We ran r2SCAN+rVV10//rev-vdW-DF2 on SiI* on Si-terminated TaSi2(10-12) precovered with 15.7 Si*/nm² (in-plane cell area 1.53 nm²) (remark: the same calculation in rev-vdW-DF2 missed its lab check on clean surfaces; the surface itself rearranges; the layer rearranges into a lower form than its reference; the layer is metastable) and found that its E_f [SiH4(g)/HI(g)/H2(g) reference] is -1.40 eV and its adsorption energy relative to that on the clean surface (positive = destabilized) is 0.30 eV.
When a Cd substitutional on Al in α-aluminum oxide (charge 0, spin 1/2, about C1 symmetry, nucleus: Cd with 6 O at 2.03 to 2.23 Å, part of the defect, 2.18 Å from the atom with the most spin) is calculated with r2SCAN on HSE06 geometries, the spin-up minus spin-down electron count in the atom's Voronoi cell is 0.134 electrons.
We ran HSE06 on a Mg interstitial in silicon (Si) (charge +1, spin 1/2, about Td symmetry, nucleus: Si with 4 Si at 2.34 to 2.44 Å and 1 Mg at 2.50 Å, 2.5 Å from the atom with the most spin, mean of 4 alike) (remark: probably depends on the cell's size; sensitive to the k-mesh; the isotropic part lacks core polarization) and found that its ²⁹Si A-tensor principal component of least magnitude is -32.5 MHz, its ²⁹Si hyperfine parameter A2 (principal values ordered by magnitude) is -33.9 MHz and its largest-magnitude principal value of the ²⁹Si hyperfine tensor is -33.9 MHz.
We ran LDA on a SnS2-supported PtSSe layer (Se-Pt-S bottom to top) in AbC AbC registry (bottom-up stacking notation, uppercase anions, strained into a commensurate 1×1 cell) (remark: not checked against measurements) and found that its vdW gap d_vdW (atomic plane to atomic plane) is 2.681 Å, its out-of-plane potential difference (top minus bottom, in vacuum) is -723.2 mV, its rigid-layer shear (C) mode frequency is 24.2 cm⁻¹ and its interlayer breathing frequency ωLB in the rigid-layer model is 28.4 cm⁻¹.
We ran ωB97M-V/SMD//B3LYP-D4 on Si–O scission in Si(OH)3-OH(aq) by H3PO4 + H3O⁺ (3 additional explicit water molecules, 1 M preassociated etchant, alternative associative pathway, not the lowest path found) (remark: this method missed its lab check) and found that its maximum Gibbs energy rise from the reactants or any minimum to a later transition state at 25 °C is 65.2 kJ mol⁻¹.
When an O atom (bonded to 1 In and 2 Ga; 3.56 Å from the defect) at interstitial H (charge -1; as a hydroxyl; nearest metals Ga at 2.5 Å, Ga at 2.7 Å, In at 2.7 Å, In at 2.7 Å and Zn at 2.8 Å) in In-Ga-Zn oxide (amorphous, 1:4:1 metal atomic ratio) is calculated with r²SCAN (remark: not checked against measurements; a learned potential made the glass; metals trap two of the electrons, and in HSE06 such forms are almost never as stable as charge +1; includes a lasting rearrangement of the glass; without the cell's charged background, about 0.2 eV higher per unit of positive charge; with the core hole its sign may differ), the O 1s binding energy shift without final-state effects, relative to the O average in the defect-free film is -0.11 eV and the initial-state O 1s core-level binding energy shift relative to the same atom in the defect-free structure is -0.05 eV.
When niobium disilicide (NbSi2) (P6222) (C40 phase, under uniaxial tensile stress along [0001]) is calculated with r²SCAN, the lateral strain ε_lat normal to the plane containing the load axis and [2-1-10] at 1% longitudinal tensile strain is -0.2 %, the lateral strain ε_lat normal to the plane containing the load axis and [2-1-10] at 2.5% longitudinal tensile strain is -0.5 %, the lateral strain ε_lat normal to the plane containing the load axis and [2-1-10] at 5% longitudinal tensile strain is -0.9 %, the lateral strain ε_lat normal to the plane containing the load axis and [2-1-10] at 7.5% longitudinal tensile strain is -1.4 %, the lateral strain ε_lat normal to the plane containing the load axis and [2-1-10] at 10% longitudinal tensile strain is -1.7 % and the lateral strain ε_lat normal to the plane containing the load axis and [2-1-10] at 12.5% longitudinal tensile strain is -2.0 %.
We ran RPBE on r2SCAN+rVV10 geometries on a short-circuited Mo(110)/Hf0.5Zr0.5O2(001)/Mo(110) capacitor with a polar Pca2_1 film (8 cation planes thick, ordered alloy, bcc Mo strained to fit the film, abrupt single-domain model, polarization counted from cubic fluorite, with Pt in place of the metal of the electrode's first plane at its top interface, at the top electrode) (remark: the same calculation in r2SCAN+rVV10 missed its lab check; an electrode reconstructed; includes any change in the interface's bonding) and found that its switching-induced shift of the electron injection barrier (P away from minus toward the electrode) is -0.96 eV.
We ran r2SCAN molecular dynamics on the recoil ejection of SiO from the surface of initially bare β-Si3N4(10-10), then modified (2 N replaced by 3 O: 3.0 per nm²) (kick along the outward normal to the group SiO as a whole with ligands that it shared with its neighbours, which has 2 Si-N, 1 Si-O and 1 O-Si bonds to the surface and whose Si lies 0.88 Å below the highest atom, 1.32 nm² cell at 0 K, one trajectory after a recoil of 13.9 eV, the departing fragment being the kicked atoms with any ligands that hung on them, less any that have broken away) and found that its inward force on the departing fragment at 7.15 fs is 9.31 eV/Å, its inward force on the departing fragment at 15.75 fs is 7.56 eV/Å, its inward force on the departing fragment at 27.02 fs is 5.05 eV/Å, its inward force on the departing fragment at 43.82 fs is -0.31 eV/Å, its inward force on the departing fragment at 63.62 fs is 1.71 eV/Å and its inward force on the departing fragment at 86.82 fs is -2.10 eV/Å.
We ran RPBE//r2SCAN+rVV10 on the etch step (*O)2TiF2 + HF(g) + H2O(g) → (*O)TiF3 + *OH + H2O(g) (HF breaking the Ti-O back bond, with H2O as the proton's relay; once the site has reacted with 1 HF; Ti in place of the reacting Si atom; the site also has a dative bond to *OH) on OH-terminated SiO2(101) (α-cristobalite, single silanols, 4.9 OH nm⁻²) (simulation cell of 1.63 nm²) (remark: not checked against measurements; the path runs on past a lower adduct) and found that its energy of reaction for infinitely separated reactants and products is -0.12 eV, its E(adsorbed products) − E(separated reactants) is -0.35 eV and its energy required to desorb the volatile reaction product is 0.23 eV.
When ruthenium (Ru) (P63/mmc) (under (11-22)[-1-123] shear, all other stress components relaxed) is calculated with RPBE (remark: past the first instability in r2SCAN), the Cauchy shear stress at 10.5% shear strain is 19.0 GPa, the Cauchy shear stress at 12.2% shear strain is 20.8 GPa, the Cauchy shear stress at 14% shear strain is 21.9 GPa, the Cauchy shear stress at 15.1% shear strain is 22.1 GPa, the Cauchy shear stress at 16.3% shear strain is 21.9 GPa and the Cauchy shear stress at 17.5% shear strain is 21.1 GPa.
We ran TASK on r2SCAN geometries on heavily Tl-doped Si3Ge (P-4m2) with 6.25% substitution on the Ge sublattice (7.5×10²⁰ cm⁻³) (atomically ordered alloy, neutral dopants on a regular lattice, r2SCAN cell of the dopant-free crystal, SOC off) (remark: not checked against measurements) and found that its doping-induced shift of the lowest sublevel of the split valence band edge is -0.912 eV, its spectral weight (SW) of the lowest of the levels split from the top of the valence band is 10 %, its shift caused by doping in the second lowest of the levels split from the top of the valence band is 0.205 eV and its share of the valence-band-edge spectral weight in the second-lowest split level is 88 %.
When a Cu substitutional on La in A-type lanthana (charge +1, spin 1/2, about C1 symmetry, nucleus: La with 7 O at 2.34 to 2.82 Å, 2.73 Å from the atom with the most spin) is calculated with HSE06 (remark: a lower, rearranged state exists; the isotropic part lacks core polarization), the lanthanum-139 principal hyperfine constant closest to zero is -10.0 MHz, the intermediate-magnitude principal value of the ¹³⁹La hyperfine tensor is -11.1 MHz and the largest-magnitude principal value of the ¹³⁹La hyperfine tensor is -14.2 MHz.
When the reaction Mo((CH3)3CN)2(N(CH3)2)2* → Mo((CH3)3CN)2(CH3NCH2)(N(CH3)2)* + H* on Mo(110) precovered with 24.0 B per nm² (in-plane cell area 1.75 nm²) is calculated with optB88-vdW//rev-vdW-DF2 (remark: the same calculation in rev-vdW-DF2 missed its lab check on clean surfaces' barriers; the search may have missed a lower arrangement of the layer), the forward barrier Ea,fwd, referenced to the adsorbed reactant is 0.91 eV and the ETS relative to the gas-phase reactant is -3.40 eV.
When a hydroxyl's O at interstitial H (charge -1; with two electrons trapped on metals) in gallium zinc oxide (amorphous, 2 Ga per 1 Zn) is calculated with HSE06 ΔSCF on r2SCAN geometries (remark: a learned potential made the glass; without the cell's charged background, about 0.2 eV higher per unit of positive charge; some sites may ionize in a larger cell; some sites aren't minima in HSE06; most sites include a lasting rearrangement of the glass), the mean shift in O 1s core-electron binding energy (ΔCEBE) across 34 sites, measured from the oxygen average in the defect-free film is 0.92 eV, the Eb(O 1s, lowest of 34 sites) − Eb(O 1s, defect-free film mean) is -0.20 eV, the maximum ΔEB(O 1s) over 34 sites, referenced to the mean for O in the defect-free film is 1.88 eV, the mean O 1s binding energy of the 9 sites bound to 2 Ga minus that of all O atoms in the defect-free film is 1.12 eV, the O 1s core-level shift (CLS) from the mean O 1s binding energy of the defect-free film, averaged over the 7 sites with 1 Ga and 1 Zn nearest neighbours is 0.75 eV and the O 1s core-level shift (CLS) from the mean O 1s binding energy of the defect-free film, averaged over the 10 sites with 1 Ga and 2 Zn nearest neighbours is 1.13 eV.
We ran LDA on r2SCAN+rVV10 geometries on a short-circuited Mo(110)/ZrO2(001)/Mo(110) capacitor with a polar Pca2_1 film (8 cation planes thick, bcc Mo strained to fit the film, abrupt single-domain model, polarization counted from cubic fluorite, with 1/2 O added and 1/2 H added for each outermost cation at its top interface, at the bottom electrode) (remark: the same calculation in r2SCAN+rVV10 missed its lab check; includes any change in the interface's bonding) and found that its switching-induced shift of the electron injection barrier (P away from minus toward the electrode) is 0.03 eV.
We ran HSE06 on r2SCAN geometries on an O atom (bonded to 4 Zn at 1.88 to 2.09 Å) in indium zinc oxide (amorphous, 1 In per 5 Zn) (pristine, quenched model 4) (remark: such values missed their lab check; a learned potential made the glass) and found that its ¹⁷O quadrupolar coupling constant C_Q is 3.19 MHz.
We ran ωB97M-V/SMD//B3LYP-D4 with 12 explicit outer waters on aqueous [Pt(HSO4)(H2O)3]⁺ (square planar, singlet, ligand bound by 1 sulfuryl O, protonated at sulfuryl O; ligand, in any protonation state: sulfate) and found that its summed IAO partial charge of the outer waters is 0.56 e.
When a Si vacancy with 3 N in place of 3 C beside it near the interface of SiO2 on the polar faces of 4H-SiC (depth 3.2 Å in the 4H-SiC, SiO2 on Si-face (0001), interface 1) is calculated with HSE06 (remark: one site in one model; this method missed its lab check), the C-13 isotropic hyperfine constant (A_iso) on the maximum-spin atom, charge state 0 is 77.8 MHz.
When an O atom (bonded to 1 In, 1 Ga and 2 Zn; 3.21 Å from the defect) at an O vacancy holding one H (charge +1; as H on metal; the missing O was bonded to 2 In and 1 Ga; nearest metals In at 2.0 Å, Ga at 2.0 Å, In at 2.1 Å, Ga at 3.2 Å and Zn at 3.6 Å) in In-Ga-Zn oxide (amorphous, 2:1:2 metal atomic ratio) is calculated with LAK on r2SCAN geometries (remark: such values missed their lab check; a learned potential made the glass; includes a lasting rearrangement of the glass), the ¹⁷O quadrupolar coupling constant C_Q is 2.30 MHz.
When Au_i migration in palladium silicide (Pd2Si) (P-62m) is calculated with r²SCAN, the Bader charge of Au in the lowest-energy configuration is -0.50 e, the magnetic moment of Au in the lowest-energy state is 0 Bohr magnetons, the relaxation volume Ω_rel of the lowest-energy state is 21.1 Å3, the minimum Au-Si distance in the ground state is 2.51 Å and the minimum Au-Pd distance in the ground state is 2.63 Å.
We ran HSE06 on a Mo substitutional on Zn in zinc oxide (ZnO) (charge +2, spin 1, about C3v symmetry, nucleus: O with 3 Zn at 1.97 Å and 1 Mo at 2.19 Å, 2.19 Å from the atom with the most spin) and found that its ¹⁷O A-tensor eigenvalue of smallest magnitude is 0.38 MHz, its ¹⁷O A-tensor eigenvalue of intermediate magnitude is 0.38 MHz, its principal component of A(¹⁷O) with the largest absolute value is 4.55 MHz and its A_iso^core(¹⁷O) is 0.14 MHz.
We ran HSE06 on r2SCAN geometries on the V_C defect at the 90° Shockley partial with Si core in silicon carbide (SiC) (F-43m) (Burgers vector 1/6⟨112⟩, line along ⟨110⟩, glide plane (111), core structure: glide set, with the double-period reconstruction, one defect per 12.3 Å of line) (remark: the same calculation in r2SCAN missed its lab check in Si) and found that its binding energy to the dislocation in charge state +2 (positive = attractive) is 1.30 eV, its binding energy to the dislocation in charge state +1 (positive = attractive) is 1.92 eV and its binding energy to the dislocation in charge state 0 (positive = attractive) is 2.52 eV.
We ran rev-vdW-DF2 on Ni(CH2CHCH2)Cp adsorbed on Al-terminated NiAl(100) and found that its shortest Ni–Al bond length between adsorbate and surface is 2.32 Å, its shortest bond from adsorbate Ni to surface Ni is 2.68 Å, its shortest C–Al bond length between adsorbate and surface is 2.04 Å, its longest C-C bond length in the adsorbate is 1.56 Å and its longest intra-adsorbate Ni-C bond length is 2.17 Å.